Ta2NbWGe2Si6 [I4mm]
functional: SevenNet-0 (machine-learned potential)
average volume per atom: 15.1 Å³ per atom

Ba2IrH5 [I4mm]
functional: vdW-DF-C09
average volume per atom: 15.7 Å³ per atom